| Formula | Symmetry | Case | Theory | Lowest optical-branch frequency at the BZ center (negative for an imaginary mode) [cm⁻¹] |
|---|---|---|---|---|
| TiPt2Se6 | P-3m1 | pressure: 6 GPa | rVV10 | 39.94 |